Computed values

sphalerite-type CdSe, uniaxial [110] strain of -1.5% by HSE => lowest optical phonon at the zone centre (negative if imaginary) 162.6 cm⁻¹
Zr4CdGa (space group I422) by rev-vdW-DF2 => density of states within about 0.2 eV of the Fermi level 1.134 states/eV per atom
tetragonal Ga2LiRbS4 (space group I-4), (100) biaxial strain, ε = +1% by HSE => theoretical smallest direct gap 3.489 eV, energy relative to the unstrained cell 0.805 meV/atom, mean in-plane stress, positive in tension 0.529 GPa
tetragonal GaAlMn2LaSi (space group P4mm) by GGA-PBEsol => energy of formation -0.28 eV/atom